Crystal & Case & Method & Remark & E_B(C 1s) (adsorbate-free surface E_vac = 0, calibrated to one experimental line) [eV] \\
\hline
hydroxylated α-quartz SiO2(0001) (9.7 geminal OH/nm²) & C atom (in a molecule with no bond to the surface; bonded to H, O and 2 C) of intact adsorbed iPrOH, coverage 0.70 × 10¹⁴ cm⁻² & PBEsol ΔSCF on r²SCAN+rVV10 geometries & its lab check passed, but had no case like this & 292.05 \\